r²SCAN predicts that In6Al2PtO8 (Fm-3m) has a Hill shear modulus of 63.18 GPa, an E$_{VRH}$ of 165.9 GPa, a second-order elastic constant C$_{11}$ of 266.4 GPa, a second-order elastic constant C$_{12}$ of 88.48 GPa, a second-order elastic constant C$_{44}$ of 50.09 GPa and a Poisson's ratio (Voigt–Reuss–Hill average) of 0.313.
PET-OMAD-S (machine-learned potential) predicts that TaAu$_{5}$ (P4/mmm) has a Hill shear modulus of 31.03 GPa, an E$_{VRH}$ of 87.74 GPa, a second-order elastic constant C$_{11}$ of 200.4 GPa, a second-order elastic constant C$_{12}$ of 145.2 GPa, a second-order elastic constant C$_{13}$ of 159.3 GPa and a second-order elastic constant C$_{33}$ of 196.0 GPa.
PET-OMAD-S (machine-learned potential) gives Sc$_{8}$C$_{4}$S$_{2}$TeSe (Imm2) a Hill shear modulus of 81.85 GPa, an E$_{VRH}$ of 198.3 GPa, a largest normal-mode wavenumber at the simulation cell's Brillouin-zone center of 543.5 cm⁻¹, a Sc$_{4}$C$_{2}$SSe–Sc$_{4}$C$_{2}$STe mixing energy (P-6m2 endmembers as reference) of 11.29 meV/atom, a Poisson's ratio (Voigt–Reuss–Hill average) of 0.211 and a longitudinal acoustic velocity (polycrystalline average) of 7.088 km s⁻¹.
SevenNet-0 (machine-learned potential) gives V$_{3}$PtS$_{7}$Te (R3m) a Hill shear modulus of 16.10 GPa, an E$_{VRH}$ of 42.76 GPa, a second-order elastic constant C$_{11}$ of 53.23 GPa, a second-order elastic constant C$_{12}$ of 28.45 GPa, a second-order elastic constant C$_{13}$ of 33.04 GPa and a second-order elastic constant C$_{33}$ of 90.41 GPa.
PBEsol gives Ni$_{5}$Ag$_{3}$ (Cmmm) a Hill shear modulus of 63.08 GPa, an E$_{VRH}$ of 168.9 GPa, a Poisson's ratio (Voigt–Reuss–Hill average) of 0.339, a longitudinal acoustic velocity (polycrystalline average) of 5.065 km s⁻¹, an isotropic aggregate V$_{S}$ of 2.502 km s⁻¹ and a Θ$_{D}$ (elastic) of 358.3 K.
PET-OMAD-S (machine-learned potential) gives AgCu$_{3}$ (P4/nmm) a Hill shear modulus of 32.12 GPa, an E$_{VRH}$ of 89.53 GPa, a second-order elastic constant C$_{11}$ of 184.5 GPa, a second-order elastic constant C$_{12}$ of 102.5 GPa, a second-order elastic constant C$_{13}$ of 137.8 GPa and a second-order elastic constant C$_{33}$ of 141.9 GPa.
PET-OMat-S (machine-learned potential) predicts that Y4Au3Zn (P4/mmm) has a Hill shear modulus of 29.48 GPa, an E$_{VRH}$ of 78.08 GPa, a second-order elastic constant C$_{11}$ of 108.5 GPa, a second-order elastic constant C$_{12}$ of 58.88 GPa, a second-order elastic constant C$_{13}$ of 57.12 GPa and a second-order elastic constant C$_{33}$ of 104.0 GPa.
AM05 gives Ba2SO (P-4m2) a Hill shear modulus of 4.25 GPa, an E$_{VRH}$ of 12.30 GPa, a BaO–BaS mixing energy (F-43m endmembers as reference) of 53.62 meV/atom, a Poisson's ratio (Voigt–Reuss–Hill average) of 0.448, a longitudinal acoustic velocity (polycrystalline average) of 3.338 km s⁻¹ and an isotropic aggregate V$_{S}$ of 1.021 km s⁻¹.
MACE-MPA-0 (machine-learned potential) predicts that ordered PuSe$_{0.75}$S$_{0.25}$ (Pm-3m) has a Hill shear modulus of 41.15 GPa, an E$_{VRH}$ of 102.3 GPa, a largest normal-mode wavenumber at the simulation cell's Brillouin-zone center of 192.6 cm⁻¹, a PuSe–PuS mixing energy (Fm-3m endmembers as reference) of 20.15 meV/atom, a Poisson's ratio (Voigt–Reuss–Hill average) of 0.243 and a longitudinal acoustic velocity (polycrystalline average) of 3.391 km s⁻¹.
HSE06+D3(BJ) gives Ga2SeS (Cm) a Hill shear modulus of 24.71 GPa, an E$_{VRH}$ of 61.22 GPa, a GaSe–GaS mixing energy (R3m endmembers as reference) of 4.933 meV/atom and a Poisson's ratio (Voigt–Reuss–Hill average) of 0.239.
SevenNet-l3i5 (machine-learned potential) gives Sr2TiO3F2 (P4/nmm) a Hill shear modulus of 35.06 GPa, an E$_{VRH}$ of 93.05 GPa, a second-order elastic constant C$_{11}$ of 154.2 GPa, a second-order elastic constant C$_{12}$ of 62.96 GPa, a second-order elastic constant C$_{13}$ of 69.20 GPa and a second-order elastic constant C$_{33}$ of 106.4 GPa.
MACE-MPA-0 (machine-learned potential) predicts that Ba$_{2}$BiAs$_{5}$ (Cm) has a Hill shear modulus of 15.84 GPa, an E$_{VRH}$ of 40.79 GPa, a largest normal-mode wavenumber at the simulation cell's Brillouin-zone center of 195.3 cm⁻¹, a BaAs$_{3}$–BaBi$_{3}$ mixing energy (C2/m endmembers as reference) of 3.765 meV/atom, a Poisson's ratio (Voigt–Reuss–Hill average) of 0.287 and a longitudinal acoustic velocity (polycrystalline average) of 2.984 km s⁻¹.
SevenNet-l3i5+D3(BJ) (machine-learned potential) predicts that ordered Hf$_{0.25}$Ti$_{0.75}$Se$_{2}$ (P1) has a Hill shear modulus of 26.97 GPa, an E$_{VRH}$ of 71.80 GPa, a largest normal-mode wavenumber at the simulation cell's Brillouin-zone center of 264.2 cm⁻¹, a HfSe$_{2}$–TiSe$_{2}$ mixing energy (Pca21 endmembers as reference) of 6.421 meV/atom, a Poisson's ratio (Voigt–Reuss–Hill average) of 0.331 and a longitudinal acoustic velocity (polycrystalline average) of 4.064 km s⁻¹.
PET-OMat-S+D3(BJ) (machine-learned potential) predicts that AlGaS$_{2}$I$_{2}$ (Pc) has a Hill shear modulus of 13.02 GPa, an E$_{VRH}$ of 31.69 GPa, a largest normal-mode wavenumber at the simulation cell's Brillouin-zone center of 426.3 cm⁻¹, a GaSI–AlSI mixing energy (Pmn21 endmembers as reference) of 0.915 meV/atom and a Poisson's ratio (Voigt–Reuss–Hill average) of 0.217.
PET-MAD-S 1.6 (machine-learned potential) gives Ca$_{2}$Pt$_{2}$GaSn$_{3}$ (Cm) a Hill shear modulus of 30.26 GPa, an E$_{VRH}$ of 78.22 GPa, a Poisson's ratio (Voigt–Reuss–Hill average) of 0.293, a longitudinal acoustic velocity (polycrystalline average) of 3.501 km s⁻¹, an isotropic aggregate V$_{S}$ of 1.895 km s⁻¹ and a Θ$_{D}$ (elastic) of 224.4 K.
SevenNet-l3i5 (machine-learned potential) gives BiGaTeO$_{6}$ (P312) a Hill shear modulus of 56.63 GPa, an E$_{VRH}$ of 147.9 GPa, a second-order elastic constant C$_{11}$ of 236.0 GPa, a second-order elastic constant C$_{12}$ of 113.1 GPa, a second-order elastic constant C$_{13}$ of 81.33 GPa and a second-order elastic constant C$_{33}$ of 155.6 GPa.
SevenNet-l3i5 (machine-learned potential) gives Ti$_{3}$Ni$_{5}$ (P4/mmm) a Hill shear modulus of 44.06 GPa, an E$_{VRH}$ of 122.6 GPa, a second-order elastic constant C$_{11}$ of 212.3 GPa, a second-order elastic constant C$_{12}$ of 182.5 GPa, a second-order elastic constant C$_{13}$ of 153.3 GPa and a second-order elastic constant C$_{33}$ of 299.9 GPa.
SevenNet-l3i5 (machine-learned potential) predicts that MgSn$_{2}$Pb$_{2}$Se$_{5}$ (Cm) has a Hill shear modulus of 20.44 GPa, an E$_{VRH}$ of 52.88 GPa, a largest normal-mode wavenumber at the simulation cell's Brillouin-zone center of 186.2 cm⁻¹, a MgPb$_{4}$Se$_{5}$–MgSn$_{4}$Se$_{5}$ mixing energy (C2/m endmembers as reference) of 1.166 meV/atom, a Poisson's ratio (Voigt–Reuss–Hill average) of 0.294 and a longitudinal acoustic velocity (polycrystalline average) of 3.292 km s⁻¹.
PET-OMAD-S (machine-learned potential) gives SrLa$_{2}$Cu$_{4}$Ag$_{2}$ (Amm2) (remark: doubtful: it relaxed to a cell whose proportions differ from the given one's by over 8%) a Hill shear modulus of 17.69 GPa, an E$_{VRH}$ of 47.94 GPa, a largest normal-mode wavenumber at the simulation cell's Brillouin-zone center of 170.1 cm⁻¹, a SrLa$_{2}$Cu$_{6}$–SrLa$_{2}$Ag$_{6}$ mixing energy (P6/mmm endmembers as reference) of 8.873 meV/atom, a Poisson's ratio (Voigt–Reuss–Hill average) of 0.355 and a longitudinal acoustic velocity (polycrystalline average) of 3.299 km s⁻¹.
PET-OMAD-S (machine-learned potential) predicts that Ti$_{8}$InPbSn$_{2}$ (Imm2) has a Hill shear modulus of 48.42 GPa, an E$_{VRH}$ of 126.2 GPa, a largest normal-mode wavenumber at the simulation cell's Brillouin-zone center of 275.1 cm⁻¹, a Ti$_{4}$PbSn–Ti$_{4}$InSn mixing energy (P-6m2 endmembers as reference) of -1.868 meV/atom, a Poisson's ratio (Voigt–Reuss–Hill average) of 0.303 and a longitudinal acoustic velocity (polycrystalline average) of 4.858 km s⁻¹.
PET-OMat-S (machine-learned potential) gives Yb2Ni4SnPb (P4/mmm) a Hill shear modulus of 27.84 GPa, an E$_{VRH}$ of 75.82 GPa, a largest normal-mode wavenumber at the simulation cell's Brillouin-zone center of 155.0 cm⁻¹, a Poisson's ratio (Voigt–Reuss–Hill average) of 0.362, a longitudinal acoustic velocity (polycrystalline average) of 3.446 km s⁻¹ and an isotropic aggregate V$_{S}$ of 1.603 km s⁻¹.
r²SCAN gives Ti$_{2}$NiPtGe$_{2}$ (P-4m2) a Hill shear modulus of 78.57 GPa, an E$_{VRH}$ of 202.9 GPa, a TiPtGe–TiNiGe mixing energy (F-43m endmembers as reference) of 21.06 meV/atom, a Poisson's ratio (Voigt–Reuss–Hill average) of 0.291, a longitudinal acoustic velocity (polycrystalline average) of 5.617 km s⁻¹ and an isotropic aggregate V$_{S}$ of 3.048 km s⁻¹.
PET-MAD-S 1.6 (machine-learned potential) predicts that ordered Mg$_{0.5}$Cd$_{0.5}$S (Cm) has a Hill shear modulus of 18.10 GPa, an E$_{VRH}$ of 49.30 GPa, a Poisson's ratio (Voigt–Reuss–Hill average) of 0.362, a longitudinal acoustic velocity (polycrystalline average) of 4.902 km s⁻¹, an isotropic aggregate V$_{S}$ of 2.281 km s⁻¹ and a Θ$_{D}$ (elastic) of 265.2 K.
PBEsol gives Ru$_{2}$Pt$_{2}$NiAl$_{5}$ (P4/mmm) a Hill shear modulus of 85.43 GPa, an E$_{VRH}$ of 224.6 GPa, a second-order elastic constant C$_{11}$ of 267.6 GPa, a second-order elastic constant C$_{12}$ of 162.7 GPa, a second-order elastic constant C$_{13}$ of 162.8 GPa and a second-order elastic constant C$_{33}$ of 309.3 GPa.